{"formula": "(100) SrZn3 surface", "sg": "Pmmn, orthorhombic", "case": "8.6 Å thick film", "xc": "HISS", "remark": "doubtful: it includes the strain energy of another functional's geometry", "surface energy γ [J/m2]": 0.81}
{"formula": "(110) LuS3Y surface", "sg": "Cmcm, orthorhombic", "case": "7.1 Å thick film", "xc": "r2SCAN+rVV10", "surface energy γ [J/m2]": 1.20}
{"formula": "(11-20) FeO2Pt surface", "sg": "R-3m, rhombohedral", "case": "6.9 Å thick film", "xc": "WC", "remark": "doubtful: it includes the strain energy of another functional's geometry", "surface energy γ [J/m2]": 1.28}
{"formula": "(110) AlPtRuTi surface", "sg": "P4mm, tetragonal", "case": "8.9 Å thick film", "xc": "PET-OMat-S (machine-learned potential)", "surface energy γ [J/m2]": 1.56}